According to MACE-MPA-0 (machine-learned potential), the (100) surface of TaMoN2 in Imm2 (5.8 Å film) has a specific surface energy of 2.1 J m⁻².

According to r²SCAN, the (0001) surface of α-quartz SiO2 in P3221 (7.3 Å film) has a specific surface energy of 2.6 J m⁻². Experiment gives SiO2 (quartz, P3121) a mean surface energy of 0.78 J/m² (powder).

At the MACE-MPA-0 (machine-learned potential) level, the (110) surface of YVO4 in I41/amd (7.5 Å film) shows a specific surface energy of 0.8 J m⁻².

At the DFT-LDA level, the (001) surface of Ti2NbN3 in I4/mmm (19.2 Å film) (remark: doubtful: it includes the strain energy of another functional's geometry) shows a specific surface energy of 2.0 J m⁻².

According to CHGNet 0.3.0 (machine-learned potential), the (001) surface of TiGeO4 in P21/c (7.4 Å film) has a specific surface energy of 0.8 J m⁻².

According to PET-OMat-S (machine-learned potential), the (10-10) surface of Mg2SnS3 in P-3m1 (9.8 Å film) has a specific surface energy of 0.6 J m⁻².

At the vdW-DF-cx level, the (100) surface of TiIrO4 in Cmmm (6.4 Å film) shows a specific surface energy of 1.5 J m⁻².

According to EAM (force field), the (001) surface of MoSi2-type Au2Al in I4/mmm (17.5 Å film) has a specific surface energy of 1.4 J m⁻².

According to GGA-PBEsol, the (010) surface of In3P2Sb in Imm2 (12.9 Å film) has a specific surface energy of 0.7 J m⁻².

According to GGA-PBEsol, the (11-20) surface of Ga3AlPAs3 in R3m (7.9 Å film) has a specific surface energy of 0.7 J m⁻².

At the PET-MAD-S 1.6 (machine-learned potential) level, the (100) surface of TaZrCu in I4mm (4.3 Å film) shows a specific surface energy of 2.1 J m⁻².

According to GGA-PBE, the (100) surface of Cs5Sr2BiSb2 in I4mm (6.0 Å film) (remark: doubtful: the cells may differ in a second way, such as a distortion that only some of them made, so their differences needn't come from the stated change) has a specific surface energy of 0.2 J m⁻².

According to revPBE, the (001) surface of C49 TiSi2 (5.3 Å film) (remark: doubtful: it includes the strain energy of another functional's geometry) has a specific surface energy of 1.6 J m⁻².

At the MACE-MPA-0 (machine-learned potential) level, the (110) surface of Mn2ZnAl in P4/mmm (3.8 Å film) shows a specific surface energy of 1.7 J m⁻².

At the revPBE level, the (11-20) surface of Ag3In in P-6m2 (9.2 Å film) shows a specific surface energy of 0.5 J m⁻².

According to GGA-PBEsol, the (110) surface of B2 FeAl (10.1 Å film) has a specific surface energy of 2.2 J m⁻².

At the SevenNet-l3i5 (machine-learned potential) level, the (10-10) surface of AgCl in P63mc (3.6 Å film) shows a specific surface energy of 0.1 J m⁻².

According to r²SCAN, the (11-20) surface of Pb5S3SeTe in R3m (8.6 Å film) (remark: doubtful: it includes the strain energy of another functional's geometry) has a specific surface energy of 0.3 J m⁻².

According to PET-OMat-S (machine-learned potential), the (100) surface of In2Ga3PAs4 in I-4m2 (4.1 Å film) has a specific surface energy of 0.4 J m⁻².

According to GGA-PBE, the (100) surface of γ-MoNi3 (8.3 Å film) (remark: doubtful: it includes the strain energy of another functional's geometry) has a specific surface energy of 2.2 J m⁻².

According to GGA-PBE, the (11-20) surface of ordered HgS0.5Se0.5 in P3m1 (4.3 Å film) has a specific surface energy of 0.1 J m⁻².

At the rev-vdW-DF2 level, the (100) surface of theta-Al2O3 (11.6 Å film) (remark: doubtful: it includes the strain energy of another functional's geometry) shows a specific surface energy of 0.9 J m⁻². In the lab, Al2O3 (phase not stated) shows a mean surface energy of 0.905 J/m² (polycrystal).

At the WC level, the (100) surface of HfTiO4 in I-4m2 (5.9 Å film) shows a specific surface energy of 0.9 J m⁻².

According to MACE-MPA-0 (machine-learned potential), the (100) surface of ordered W0.5Mo0.5 in Cmmm (6.3 Å film) has a specific surface energy of 3.6 J m⁻².

At the GGA-PBE level, the (11-20) surface of WC-type MoP (4.9 Å film) shows a specific surface energy of 2.2 J m⁻².

At the GGA-PBE level, the (001) surface of delta′-Ti2N (4.4 Å film) shows a specific surface energy of 1.8 J m⁻².

At the rev-vdW-DF2 level, the (110) surface of KH in Fm-3m (7.9 Å film) (remark: doubtful: it includes the strain energy of another functional's geometry) shows a specific surface energy of 0.4 J m⁻².

At the GGA-PBE level, the (010) surface of PtNiGeSi in Pmc21 (11.8 Å film) (remark: doubtful: it includes the strain energy of another functional's geometry) shows a specific surface energy of 1.7 J m⁻².

According to GGA-PBEsol, the (001) surface of Ti3CuAl2 in P2/m (13.6 Å film) (remark: doubtful: it includes the strain energy of another functional's geometry) has a specific surface energy of 2.0 J m⁻².

According to GGA-PBEsol, the (100) surface of InGa2PAs2 in Imm2 (8.1 Å film) has a specific surface energy of 0.7 J m⁻².

At the RPBE level, the (111) surface of body-centered cubic Tl (16.1 Å film) (remark: doubtful: it includes the strain energy of another functional's geometry) shows a specific surface energy of 0.1 J m⁻². Experimentally, Tl (phase not stated) has a mean surface energy of 0.562 J/m² (545 K, in vacuum or argon).

According to MACE-MPA-0 (machine-learned potential), the (11-20) surface of ordered Ta0.5Nb0.5Fe2Al in R-3m (8.4 Å film) has a specific surface energy of 2.2 J m⁻².